Al2ZnAs2Te (Pca2_1)
functional: HSE06
theoretical least direct gap: 2.36 eV

Zn4Se3S (P-43m), As on Se's site
functional: the study of a defect (r²SCAN, against HSE06's band edges, with one trapped carrier's self-interaction removed)
defect's formation energy in mid-gap, under the growth that favours it: 0.55 eV